HSE12 predicts that a (110) slab of NiCo2Ru2Si10 (≈9-Å-thick layer, indices in the ordered crystal's lattice basis) (remark: doubtful: this k-mesh is coarse for a metal) has a WF of 5.0 eV.
PBEsol gives a (001) slab of Sn2Cu (around 12 angstroms thick, outermost tin swapped out for aluminum) a theoretical bandgap of 0.0 eV.
r²SCAN gives a neutral magnesium-site vacancy in rhombohedral Zn3CoMg2 [#166] (24-atom host supercell) an electronic density of states near the Fermi level (within about 0.4 eV) of 0.465 states/eV per atom.
HISS gives a hexagonal NiPt5(10-10) slab [#189] (d_slab = 8.1 Å) (remark: doubtful: it includes the strain energy of another functional's geometry) a surface formation energy of 1.9 J m⁻².
r2SCAN+D4 predicts that a neutral gallium-site vacancy (site 2 of 8) in triclinic Ga8P7As [#1] (32-atom cell, μi = μi(pure element)) (remark: doubtful: it includes the strain energy of another functional's geometry) has an E_f of 4.8 eV.
PBEsol gives monoclinic HgRbBr3 [#12] an aggregate shear-wave velocity VS of 0.943 km/s and a θD^el of 94.99 K.
rVV10 predicts that a neutral zirconium-on-molybdenum antisite (6-fold site) in trigonal MoZrN2 [#157] (36-atom cell, μi = μi(pure element)) (remark: doubtful: it includes the strain energy of another functional's geometry) has an E_f of -2.2 eV.
PBEsol gives a substitutional copper impurity at the cobalt site in tetragonal ZnCoMn2 [#99] (on 1 of 8 sublattice sites) (remark: doubtful) an electronic density of states near the Fermi level (within about 0.4 eV) of 0.999 states/eV per atom, an electron spin polarization in an energy window around EF of 34.75 %, a net μ_spin per cell of 13.28 μB and a maximum local spin moment of 2.194 μB.
PBEsol+SOC predicts that tetragonal U2PN2 [#139] (remark: doubtful) has a maximum local spin moment of 0.687 μB and a largest orbital moment magnitude on any atom of 0.496 μB. As measured, U2PN2 (P-3m1) has an ordered moment of 1.7 μB (for U, 4.2 K).
PBEsol gives Y substituting for Sn in L12 Pd3Sn [Pm-3m] (1 in 8) a substitutional energy of -1.2 eV.
PBEsol predicts that a neutral palladium-site vacancy (site 2 of 2) in tetragonal GaPd3Pt12 [#123] (32-atom host supercell) has an electronic density of states near the Fermi level (within about 0.4 eV) of 1.203 states/eV per atom.
PBEsol gives a substitutional indium impurity at the tin site in tetragonal Sn2Rh [#140] (on 1 of 16 sublattice sites) a substitutional energy of 0.1 eV.
r²SCAN gives a neutral hydrogen interstitial in orthorhombic Al3GaAsSb3 [#38] (32-atom host supercell) a maximum change in position of a host atom of 0.487 Å.
PBEsol+D3 predicts that SrAsO3 [C2/m] (remark: doubtful: it includes the strain energy of another functional's geometry) has a heat of formation of -2.1 eV atom⁻¹.
r²SCAN gives a tetragonal Zn5Sc4Ca(101) slab [#123] (d_slab = 6.6 Å) an average distance from each atom to its closest neighbor of 2.802 Å, a slab thickness d between the centres of the outermost atoms of 5.812 Å and a minimum distance between any two atoms of 2.673 Å.
vdW-DF2 gives a neutral indium-site vacancy in monoclinic In2Ba2O5 [#15] (36-atom host supercell) a net μ_spin per cell of 3 μB and a maximum local spin moment of 0.631 μB.
r²SCAN predicts that a neutral silver-site vacancy in tetragonal Ga6AgLa [#123] (32-atom host supercell) has an avg. 1NN radial relaxation around the defect (+ outward, − inward) of -0.212 Å and a maximum change in position of a host atom of 0.215 Å.
LDA gives the (11-20) surface of ZnBi2O6 [P-31m] (10.9 Å film) an electron affinity χ of 7.4 eV.
TM gives an orthorhombic BiPO4(100) slab [#63] (d_slab = 3.5 Å) (remark: doubtful: it includes the strain energy of another functional's geometry) a surface formation energy of 0.5 J m⁻².
PET-OMat-S (machine-learned potential) gives a tetragonal GaPtCoTi(100) slab [#119] (d_slab = 9.6 Å) a surface formation energy of 1.9 J m⁻².
PBEsol predicts that Sr4NbSb3O14 [Cm] has a heat of formation of -2.4 eV atom⁻¹.
r²SCAN gives the (100) surface of FeCo5Zn2 [I4/mmm] (9.8 Å film) (remark: doubtful: it includes the strain energy of another functional's geometry) a surface formation energy of 2.1 J m⁻².
PET-MAD-S 1.6 (machine-learned potential) predicts that Pd8ON15 [R-3] (close pair) has a pair interaction energy E_int (negative values indicate attraction) of 0.002 eV.
LDA gives a neutral Al interstitial in GaAl7N7As [Pm] (32-atom cell, from the pure elements) (remark: doubtful: it includes the strain energy of another functional's geometry) an E_f of 4.7 eV.